Calculated properties

r2SCAN meta-GGA gives wurtzite ZnO with Na on 4.17% of the cation sites and Ga on 4.17% of the cation sites (stress-free, one quasi-random Zn44Na2Ga2O48 cell, uniform polarization reversal through the layered hexagonal structure) (remark: the same calculation in r2SCAN+rVV10 missed its lab check; real films switch at far lower fields) a forward-switching intrinsic E_c, from the steepest gradient of the energy–polarization path of 18.3 MV/cm and a homogeneous-switching coercive field from the path's steepest slope, backward of 18.2 MV/cm.